Simulation summary

formula & space group & system & functional & solution energy of B on the N site [eV] & solution energy of B on the N site at saturation [eV] & ΔV per B-for-N substitution [Å³] \\
\hline
N8 Ta1 Ti7 & Fm$\bar{3}$m, #225 & single boron impurity atom & DFT-r2SCAN & -0.10 & 1.28 & 3.1 \\
N1 Si1 Ti2 & P6$_3$/mmc, #194 & single boron impurity atom & DFT-r2SCAN & -0.20 & 0.88 & 4.6 \\
N2 Ta1 Y1 & Pnma, #62 & single boron impurity atom & DFT-r2SCAN & 0.08 & 1.46 & 3.8 \\
Mg1 N6 Ti5 & C2/m, #12 & single boron impurity atom & DFT-r2SCAN & 0.77 & 1.79 & 3.9 \\
Mo1 N2 Y1 & Pnma, #62 & single boron impurity atom & DFT-r2SCAN & 1.06 & 2.49 & 4.4 \\
Ga2 Hf5 N3 & R$\bar{3}$m, #166 & single boron impurity atom & DFT-r2SCAN & -1.24 & 0.05 & 5.9 \\